First-principles data

## β-Si3N4(0001) with 6.0 OH and 6.0 NH per nm², reaction O-H* + HfCpCl3 → O-HfCl3* + CpH (HfCpCl3 = trichloro(cyclopentadienyl)hafnium), 1.50 nm² cell
r²SCAN+rVV10 results
remark: the slab has a lower form
product-state length of the newly formed Hf–O bond: 1.89 Å